Simulation summary

1. Mo6ZnSi (Pm-3): PET-MAD-S 1.6 (machine-learned potential) isotropic aggregate VP 6.113 km/s, aggregate shear-wave velocity VS 3.542 km/s, Debye temperature from elastic constants 477.1 K
2. Zn6TaV3O16 (Cm): PBEsol isotropic aggregate VP 5.712 km/s, aggregate shear-wave velocity VS 2.829 km/s, Debye temperature from elastic constants 421.4 K